## TiF₂Cl₂ (P2/c, no. 13), at a pressure of 4.5 GPa
HSE12 results
calculated direct band gap: 4.350 eV

## TaTi2Mo5 (I4/mmm)
HISS results
V/N: 15.7 Å³ per atom

## Ba3BeN2O (P4/mmm)
LAK results
ΔEf: -1.39 eV atom⁻¹

## La-W-Al compound LaW₂Al₄ (I4/mmm, no. 139)
HISS+SOC results
N(E) within ~0.2 eV of EF: 0.416 states/eV per atom

## Ba₂GeO₄ (I4/mmm, no. 139)
r²SCAN results
V/N: 14.9 Å³ per atom

## BTe (R-3m)
optB88-vdW results
V/N: 21.1 Å³ per atom

## TaCuAl (Imma)
GAM results
calculated energy band gap: 0.00 eV

## V4SnN2O (P-6m2)
GGA-PBEsol results
lowest q = 0 optical phonon frequency ν_opt (minus sign if imaginary): 80.40 cm-1